Simulation summary

tetragonal Ag1 In5 Se8 in #111, Zn_{In} (site 2 of 2), 1 out of 10; PBEsol; cell parameter a 5.705 Å; c-axis lattice parameter 11.76 Å; mean distance between the dopant and its 4 nearest neighbours 2.472 Å; ΔV/V (per-atom volumes) -1.831 %
rhombohedral N2 Ti1 Zr1 in #166, (112̄0)-oriented surface, slab thickness = 7.8 Å; PBE; workfunction 2.81 eV
baddeleyite (ZrO₂), (001)-oriented surface, slab thickness = 5.3 Å; PBE0@PBE; ionization potential 8.66 eV
tetragonal As2 Ba1 Cu2 in #139, (101)-oriented surface, slab thickness = 7.9 Å; PBE+D3(BJ); workfunction 4.29 eV
orthorhombic BaI2 in Pnma, (001) surface, 10.8 Å film; PBE; conduction band minimum below the vacuum level 2.54 eV
NiCuAl in P3m1, neutral N interstitial, 27-atom cell, from the pure elements; optB88-vdW (remark: doubtful: it includes the strain energy of another functional's geometry); E_f 0.50 eV
trigonal Ca1 O3 Zr1 in #156, (112̄0)-oriented surface, slab thickness = 5.3 Å; PBE; ionization potential 4.96 eV
α-Na₂MoO₄, neutral V_{Mo}, 28-atom simulation cell; r2SCAN; mean radial shift ⟨Δr⟩ of the defect's first neighbours (negative if inward) -0.475 Å; maximum host-atom displacement 0.475 Å
cubic As1 In4 Sb3 in #215; r2SCAN (remark: doubtful); maximum zone-centre vibrational frequency of the computational cell 189.0 cm⁻¹
HfTaTe4 in P2/m, sheet, 1 layer; r²SCAN+rVV10; workfunction 4.53 eV
cubic Fe in #225, (111)-oriented surface, slab thickness = 11.8 Å; PBEsol (remark: doubtful); density of states N(E) averaged over approximately E_F ± 0.2 eV 1.958 states/eV per atom
RuCu in R-3m, (10-10) surface, 4.5 Å film; PBEsol; workfunction 4.70 eV
Cu, slab model of the (111) surface, thickness of about 8 Å, with substitution of the outermost Cu by Co; PBEsol; net spin moment 0.80 μB/atom
orthorhombic Al1 As1 In2 Sb2 in #44, (010)-oriented surface, slab thickness = 19.8 Å; LDA; conduction band minimum below the vacuum level 4.42 eV
full-Heusler VMn₂Al, (110)-oriented surface, slab thickness = 4.1 Å; PBE (remark: doubtful); net spin moment 0.72 μB/atom
monoclinic Nb1 Si4 W1 in #12, (100)-oriented surface, slab thickness = 4.0 Å; PBE; density of states N(E) averaged over approximately E_F ± 0.2 eV 0.872 states/eV per atom
cubic Ga16 Ni7 Ti6 in #225, neutral V_{Ni} (site 1 of 2), 29-atom supercell, elemental reference states; optB88-vdW (remark: doubtful: it includes the strain energy of another functional's geometry); E_f 0.74 eV
monoclinic Cl1 O4 P1 Sb4 in #12; PBE; volumetric mass density 5.725 g/cm^3; average nearest-neighbor distance ⟨d_NN⟩ 2.278 Å; cell parameter a 12.21 Å; b lattice parameter 3.755 Å; c-axis lattice parameter 8.022 Å; conventional unit-cell parameter β 103.2 deg
fluorite-type CoSi₂ in #225, Al_{Co}, 1 out of 8; WC (remark: doubtful: it includes the strain energy of another functional's geometry); energy of substitution 2.61 eV
A-type Sc₂O₃, (0001)-oriented surface, slab thickness = 16.6 Å; PBEsol; conduction band minimum below the vacuum level 3.25 eV
4H-SnS₂ in #186, nanosheet, 4 layers thick; LDA (remark: doubtful); ionization potential 6.76 eV [experiment: SnS2 (P-3m1): ionisation energy 6.44 eV (single crystal, 300 K, slight surface contamination, possible band bending, XPS)]
monoclinic Al2 Ni1 Zn1 Zr2 in #12, (010)-oriented surface, slab thickness = 5.7 Å; PBEsol; workfunction 4.16 eV
W2Mo in P-3m1, (10-10) surface, 7.7 Å film; PBE; workfunction 3.91 eV
monoclinic Mo3 Nb1 S4 Se4 in #6; LDA; density of states N(E) averaged over approximately E_F ± 0.4 eV 0.324 states/eV per atom